| Formula | Case | Functional | Remark | Peak electron-impact TICS [Å²] | Electron energy E_max at peak ionization cross section [eV] |
|---|---|---|---|---|---|
| gaseous Ti(O)H | name: hydridooxotitanium | binary-encounter-Bethe (BEB) theory on G0W0 levels//ωB97X-D3(BJ) | not checked against measurements | 6.70 | 76 |